Computed values

wurtzite-type Ga0.67Sc0.33N(0001) capacitor with Ru-terminated RuAl(001) electrodes at zero bias, 8 cation planes thick, ordered alloy with zigzag chains of the rarer cation, CsCl-type RuAl strained to fit the film, single domain, at the interface that the polarization points toward
functional: r2SCAN+rVV10
remark: not checked against measurements; an interface reacted
number of contacts from film N to electrode Al, normalized by interface area: 1.2 per nm²
min. contact length (film N to electrode Al): 1.98 Å
average N(film)–Al(electrode) bond length: 1.98 Å
number of contacts from film N to electrode Ru, normalized by interface area: 11.7 per nm²
min. contact length (film N to electrode Ru): 2.02 Å
average N(film)–Ru(electrode) bond length: 2.32 Å